DFT results

Calculations on ordered Cs0.5K0.5MgSb0.25As0.75 (space group I4mm) with r2SCAN+SOC yield a formation energy of -0.80 eV per atom. Calculations on CaP2 (space group P21/m) with PBEsol yield a density of 2.913 g/cm³, a mean distance to the nearest neighbour of 2.476 Å, a lattice constant a of 4.062 Å, a lattice constant b of 3.597 Å, a lattice constant c of 8.099 Å and a β of the conventional cell of 100.6 °. With WC, we obtain for Pd5InSb (space group P4/mmm) a density of states within about 0.2 eV of the Fermi level of 0.198 states/eV per atom. Calculations on HfZr2N2 (space group Immm) with HSE06 yield a volume of 14.3 Å³ per atom.